Compound  Symmetry  System  Functional  Remark  Result
(0001) Ti$_2$Mo$_5$ surface  R$\bar{3}$m, rhombohedral  12.7 Å film  PBEsol+DMFT  -  maximum long-time d-shell magnetic moment in the paramagnetic phase 0.155 μ_B; instantaneous d-shell moment (maximum over sites) 1.806 μ_B; mass enhancement m*/m 1.138
La$_2$IrRh$_3$Ga$_4$  P$\bar{4}$m2, tetragonal  neutral gallium vacancy (next to 1 Ga, 2 Ir and 2 Rh), 30-atom cell  r²SCAN  -  D(E) averaged from about 0.4 eV below to about 0.4 eV above E$_F$ 0.476 states/eV per atom
pyrite-type PbO$_2$  -  lead-site niobium, 1 in 16  r²SCAN  -  unit-cell edge length a 5.356 angstrom; ⟨d⟩ from the doped site to its 6 NNs 2.015 angstrom; ΔV$_{atom}$/V$_{atom}$ -0.575 %
Li$_2$Ba$_2$SbBi  P$\bar{6}$m2, hexagonal  bismuth-site arsenic, 1 in 4  r²SCAN+D3(BJ)+SOC  -  energy of substitution -0.39 eV
(11$\bar{2}$0) Rh$_3$Cu surface  R$\bar{3}$m, rhombohedral  13.3 Å film  vdW-DF-C09  -  D(E) averaged from about 0.2 eV below to about 0.2 eV above E$_F$ 1.376 states/eV per atom
(11$\bar{2}$0) Ca$_2$H$_3$Br surface  P$\bar{3}$m1, trigonal  11.6 Å film  HISS  doubtful: it includes the strain energy of another functional's geometry  surface formation energy 0.52 J/m2
Hf$_3$InN$_2$  P6$_3$/mmc, hexagonal  indium-site iron, 1 in 6  r²SCAN  -  D(E) averaged from about 0.4 eV below to about 0.4 eV above E$_F$ 0.402 states/eV per atom; spin polarisation near the Fermi level 11.34 %; total magnetization of the cell 2.643 μ_B; largest local magnetic moment (spin contribution) 3.146 μ_B
Hf$_2$Nb$_2$C$_3$  P$\bar{1}$, triclinic  -  r²SCAN  -  mean atomic volume 13.4 Å^3/atom
BaPd2Ge  R-3m  (11-20) surface, 8.7 Å film  r²SCAN  -  surface formation energy 0.90 J/m2
YZrMo$_4$  F$\bar{4}$3m, cubic  -  LDA  -  D(E) averaged from about 0.4 eV below to about 0.4 eV above E$_F$ 0.906 states/eV per atom
(100) ZrNb$_2$C$_2$ surface  Immm, orthorhombic  6.4 Å film  HSEsol  -  D(E) averaged from about 0.2 eV below to about 0.2 eV above E$_F$ 0.247 states/eV per atom
Zr$_4$Pt$_2$Pd$_2$Al$_3$Ga  Imm2, orthorhombic  -  SG4  doubtful: it includes the strain energy of another functional's geometry  Zr$_2$PtPdGa$_2$–Zr$_2$PtPdAl$_2$ mixing energy (P$\bar{6}$m2 endmembers as reference) 3.012 meV atom⁻¹